Task: estimate the r2SCAN meta-GGA result for RhBe (Pm-3m) (remark: metallic, and in good metals electrons carry most of the heat).
Answer: electronic thermal conductivity by Wiedemann Franz at 300 K 120 W/(m K), bulk over shear modulus 2.00, longitudinal sound speed 6.54 km/s, transverse sound speed 3.58 km/s, mean sound speed 3.99 km/s, Debye temperature 542 K and minimum lattice thermal conductivity 1.6 W/(m K)

Task: estimate the r2SCAN meta-GGA result for Mg$_4$Ag$_3$In (P4/mmm, no. 123) (remark: metallic, and in good metals electrons carry most of the heat).
Answer: electronic thermal conductivity by Wiedemann Franz at 300 K (PBEsol) 99 W/(m K), bulk over shear modulus 2.48, longitudinal sound speed 4.09 km/s, transverse sound speed 2.09 km/s, mean sound speed 2.34 km/s, Debye temperature 261 K and minimum lattice thermal conductivity 0.65 W/(m K)

Task: estimate the r2SCAN meta-GGA result for Mn$_2$RhPt (I4/mmm, no. 139) (remark: metallic, and in good metals electrons carry most of the heat).
Answer: electronic thermal conductivity by Wiedemann Franz at 300 K (PBEsol) 31 W/(m K), bulk over shear modulus 1.90, longitudinal sound speed 4.85 km/s, transverse sound speed 2.70 km/s, mean sound speed 3.00 km/s, Debye temperature 369 K and minimum lattice thermal conductivity 0.97 W/(m K)

Task: estimate the r2SCAN meta-GGA result for TiMnCo$_2$Ir$_2$Ga$_2$ (P$\bar{4}$m2, no. 115) (remark: metallic, and in good metals electrons carry most of the heat).
Answer: electronic thermal conductivity by Wiedemann Franz at 300 K (PBEsol) 28 W/(m K), bulk over shear modulus 2.36, longitudinal sound speed 5.24 km/s, transverse sound speed 2.73 km/s, mean sound speed 3.05 km/s, Debye temperature 385 K and minimum lattice thermal conductivity 1.1 W/(m K)

Q: What does r2SCAN meta-GGA give for HoAgPb (P6$_3$mc, no. 186) (remark: metallic, and in good metals electrons carry most of the heat)?
A: The electronic thermal conductivity by Wiedemann Franz at 300 K is 21 W/(m K), the bulk over shear modulus is 1.90, the longitudinal sound speed is 3.36 km/s, the transverse sound speed is 1.87 km/s, the mean sound speed is 2.08 km/s, the Debye temperature is 214 K and the minimum lattice thermal conductivity is 0.47 W/(m K).

Q: What does r2SCAN meta-GGA give for Y$_3$Cu$_2$Ga$_3$ (Cmcm, no. 63) (remark: metallic, and in good metals electrons carry most of the heat)?
A: The electronic thermal conductivity by Wiedemann Franz at 300 K is 14 W/(m K), the bulk over shear modulus is 1.69, the longitudinal sound speed is 4.87 km/s, the transverse sound speed is 2.80 km/s, the mean sound speed is 3.11 km/s, the Debye temperature is 341 K and the minimum lattice thermal conductivity is 0.79 W/(m K).

Task: estimate the r2SCAN meta-GGA result for CuAu$_5$ (P4/mmm, no. 123) (remark: metallic, and in good metals electrons carry most of the heat).
Answer: electronic thermal conductivity by Wiedemann Franz at 300 K 220 W/(m K), bulk over shear modulus 7.92, longitudinal sound speed 3.21 km/s, transverse sound speed 1.06 km/s, mean sound speed 1.20 km/s, Debye temperature 141 K and minimum lattice thermal conductivity 0.46 W/(m K)

Q: What does r2SCAN meta-GGA give for MnPtAl (P6$_3$/mmc, no. 194) (remark: metallic, and in good metals electrons carry most of the heat)?
A: The electronic thermal conductivity by Wiedemann Franz at 300 K (PBEsol) is 56 W/(m K), the bulk over shear modulus is 2.80, the longitudinal sound speed is 4.68 km/s, the transverse sound speed is 2.30 km/s, the mean sound speed is 2.59 km/s, the Debye temperature is 313 K and the minimum lattice thermal conductivity is 0.85 W/(m K).